Simulation summary

formula	space group	system	method	result
tetragonal CsTlI₂ (cesium thallium iodide)	P4/mmm	-	HSE06	calculated least direct gap 3.83 eV
rhombohedral Ti₃NH₄	R3̄m	-	phonons alone in r2SCAN, at 300 K	mean free path of electrons at 300 K in r2SCAN 6.6 nm
Ba2YPaO6	R-3	-	r2SCAN+rVV10	net magnetic moment 0.00 μB/atom
orthorhombic titanium(III) oxide	Pbcn	-	PBEsol	net magnetic moment 0.00 μB/atom
orthorhombic BaSb₂Xe₅F₂₂	Fmmm	-	an optimally tuned hybrid with spin-orbit coupling	calculated band gap 8.22 eV
tetragonal Ir₃Si (iridium silicide)	I4/mcm	-	r2SCAN	volume 13.8 Å³/atom
Rb3CrN3	C2/m	temperature: 300	r2SCAN	lattice thermal conductivity in its best direction at 300 K by the Boltzmann equation in r2SCAN 1.38 W/(m K); lattice thermal conductivity in its worst direction at 300 K by the Boltzmann equation in r2SCAN 0.79 W/(m K); ratio of the best direction's lattice thermal conductivity to the worst's at 300 K by the Boltzmann equation in r2SCAN 1.74; mean lattice thermal conductivity with one isotope of each element at 300 K by the Boltzmann equation in r2SCAN 1.08 W/(m K); mean width of the phonons, as a share of their frequency, at 300 K by the Boltzmann equation in r2SCAN 4.4 %; share of the lattice thermal conductivity that is tunnelling between modes at 300 K by the Boltzmann equation in r2SCAN 16 %
monoclinic Cs₂PaF₇ (cesium protactinium fluoride)	C2/c	-	HSE06	calculated least direct gap 6.28 eV